compound & symmetry & system & theory & result \\
\hline
LaRu2SiAs & #107 & at a pressure of 2 GPa & HISS+SOC & density of states within about 0.2 eV of the Fermi level 0.304 states/eV per atom \\
GeSi6C & #160 & uniaxial [1-100] strain of +0.8% & r2SCAN+SOC & density of states within about 0.2 eV of the Fermi level 0.037 states/eV per atom \\
CdSiN2 & #166 & - & DFT-LDA & density of states within about 0.2 eV of the Fermi level 0.198 states/eV per atom; mean Fermi velocity 2.558 10⁵ m/s \\
W3V & #63 & at the lattice parameters of Nb3V & HISS & density of states within about 0.2 eV of the Fermi level 0.345 states/eV per atom \\
W4GaC2As & #187 & - & SOGGA & density of states within about 0.2 eV of the Fermi level 0.529 states/eV per atom \\
TaNbCSn & #164 & - & HSE & density of states within about 0.2 eV of the Fermi level 0.335 states/eV per atom \\
SrZnSi & #194 & - & HISS & density of states within about 0.2 eV of the Fermi level 0.095 states/eV per atom \\
fluorite-type AuIn2 & - & uniaxially strained by +1.5% along [110], zero transverse strain & SOGGA11 & density of states within about 0.2 eV of the Fermi level 0.341 states/eV per atom; mean Fermi velocity 11.84 10⁵ m/s; energy relative to the unstrained cell 1.159 meV/atom; uniaxial stress, positive in tension 1.404 GPa \\
Al4GaN4As & #44 & - & HSE & density of states within about 0.2 eV of the Fermi level 0.085 states/eV per atom \\
LaCuGe & #187 & - & r²SCAN & density of states within about 0.2 eV of the Fermi level 0.551 states/eV per atom; mean Fermi velocity 2.495 10⁵ m/s; Drude plasma energy (mean over directions) 2.423 eV; Drude plasma energy (in the basal plane) 2.684 eV; Drude plasma energy (along c) 1.790 eV; resistivity times mean free path, ρλ (mean over directions) 33.30 10⁻¹⁶ Ω m² \\
SrYAl4 & #216 & - & r²SCAN & density of states within about 0.2 eV of the Fermi level 0.542 states/eV per atom \\
Ta2W2Cu & #139 & - & HSE & density of states within about 0.2 eV of the Fermi level 0.502 states/eV per atom \\